HSE06 run on an O vacancy with added F near the interface of SiO2 on relaxed Si0.25Ge0.75(001), 0.0 Å into the amorphous SiO2 from interface 1 (remark: one site in one model; shallow levels aren't counted; its depth differs with its charge) finished: equilibrium charge state with E_F = E_VBM of Si0.25Ge0.75 = 1 e, stable charge state at the CBM of Si0.25Ge0.75 = -1 e
r2SCAN+rVV10 run on Ru(0001) + 1/4 ML O (hcp hollows, 2×2), band of the C-H stretch of CH3 bonded to Al and Ru (the lower in wavenumber of 2 such; one mode per cell) at the reacting site after the step AlMe3 → AlMe2* + Me*, 1.0 nm² cell (remark: such values missed their lab check in r2SCAN+rVV10; the product may have lower forms) finished: harmonic vibrational frequency = 2876 cm-1, anharmonicity-corrected wavenumber (Morse model) = 2745 cm-1, harmonic wavenumber ν̃ of the deuterated analogue (D instead of H) = 2087 cm-1